trigonal Cr10BGe6 (P-31m) / DFT (PBE) / largest spin moment on one atom: 1.340 μB
orthorhombic BaMnF6 (Cmme) / PBE+U / largest spin moment on one atom: 3.550 μB
cubic La2MnNiO6 (Fm-3m) / DFT-LDA / largest spin moment on one atom: 2.497 μB [lab value: La2MnNiO6 (double perovskite): ordered moment = 3 μB (ceramic, for Mn, neutron diffraction)]
tetragonal Mg2GeCrO5 (P4/nmm) / PBE+U / largest spin moment on one atom: 3.710 μB
Fe3GaO6 (R3), +1% biaxial strain in the (0001) plane / mBJ / largest spin moment on one atom: 4.093 μB
orthorhombic FeOF (iron oxyfluoride) (Pmn21) / r2SCAN meta-GGA / largest spin moment on one atom: 3.988 μB [lab value: FeOF (tetragonal, P42/mnm): ordered moment = 4.8 μB (for Fe, neutron diffraction)]
rhombohedral AgCrSSe (R3m) / mBJ / largest spin moment on one atom: 2.838 μB
half-Heusler GdNiSb / WC / largest spin moment on one atom: 6.931 μB
orthorhombic LaLuCr2O6 (Pmc21) / r2SCAN meta-GGA / largest spin moment on one atom: 2.790 μB
trigonal WMo2ReS8 (P3m1), +2% biaxial strain in (0001), no Poisson relaxation / optB88-vdW / largest spin moment on one atom: 0.410 μB
rhombohedral MnBi2Se2Te2 (R3m), +1% isotropic strain within the (0001) plane / rev-vdW-DF2 / largest spin moment on one atom: 4.211 μB / energy relative to the unstrained cell: 1.260 meV/atom / mean in-plane stress, positive in tension: 0.730 GPa
hexagonal Ti3ReS8 (P-6m2), in the Mo3ReS8 lattice / WC / largest spin moment on one atom: 0.000 μB
monoclinic BiMn2VO7 (Cm) / WC / largest spin moment on one atom: 3.525 μB
FeCl3 (ferric chloride), two-dimensional (2D) nanosheet / r2SCAN meta-GGA (remark: not the ground state) / largest spin moment on one atom: 3.962 μB
monoclinic BaMnAsCl (Cm), +3.6% biaxial strain in (001), no Poisson relaxation / vdW-DF-C09 / largest spin moment on one atom: 4.269 μB / energy relative to the unstrained cell: 22.25 meV/atom / mean in-plane stress, positive in tension: 3.326 GPa
beta-titanium tribromide / DFT (PBE) / largest spin moment on one atom: 0.182 μB